- Nb6InSn (No. 38), Mössbauer hyperfine parameters of 119Sn: DFT (r2SCAN) isomer shift against CaSnO3 or SnO2 (Sn) 1.45 mm/s, quadrupole splitting (Sn) 0.09 mm/s, field gradient Vzz (Sn) -0.95 ×10²¹ V/m², field gradient's asymmetry (Sn) 0.94
- Ti3Rh4Sn (No. 51), Mössbauer hyperfine parameters of 119Sn: DFT (r2SCAN) isomer shift against CaSnO3 or SnO2 (Sn) 1.30 mm/s, quadrupole splitting (Sn) 0.18 mm/s, field gradient Vzz (Sn) -1.95 ×10²¹ V/m², field gradient's asymmetry (Sn) 0.82
- strontium stannate (No. 148), Mössbauer hyperfine parameters of 119Sn: DFT (r2SCAN) isomer shift against CaSnO3 or SnO2 (Sn) 0.20 mm/s, quadrupole splitting (Sn) -0.16 mm/s, field gradient Vzz (Sn) 1.97 ×10²¹ V/m², field gradient's asymmetry (Sn) 0.00
- NbFeRuSn (F-43m), 119Sn Mössbauer spectrum: DFT (r2SCAN) isomer shift against CaSnO3 or SnO2 (Sn) 1.18 mm/s, quadrupole splitting (Sn) -0.11 mm/s, field gradient Vzz (Sn) 1.32 ×10²¹ V/m², field gradient's asymmetry (Sn) 0.00
- HfZr2Sn (No. 123), Mössbauer hyperfine parameters of 119Sn: DFT (r2SCAN) isomer shift against CaSnO3 or SnO2 (Sn) 1.43 mm/s, quadrupole splitting (Sn) 0.14 mm/s, field gradient Vzz (Sn) -1.66 ×10²¹ V/m², field gradient's asymmetry (Sn) 0.00
- Hf6CoSn2 (No. 189), Mössbauer hyperfine parameters of 119Sn: DFT (r2SCAN) isomer shift against CaSnO3 or SnO2 (Sn) 1.67 mm/s, quadrupole splitting (Sn) -1.29 mm/s, field gradient Vzz (Sn) 15.6 ×10²¹ V/m², field gradient's asymmetry (Sn) 0.00
- CaSnSeS (No. 25), Mössbauer hyperfine parameters of 119Sn: r²SCAN+rVV10 isomer shift against CaSnO3 or SnO2 (Sn) 3.69 mm/s, quadrupole splitting (Sn) -0.13 mm/s, field gradient Vzz (Sn) 1.48 ×10²¹ V/m², field gradient's asymmetry (Sn) 0.40
- HfSnO3 (No. 148), Mössbauer hyperfine parameters of 119Sn: r²SCAN+rVV10 isomer shift against CaSnO3 or SnO2 (Sn) 3.01 mm/s, quadrupole splitting (Sn) 1.58 mm/s, field gradient Vzz (Sn) -19.0 ×10²¹ V/m², field gradient's asymmetry (Sn) 0.00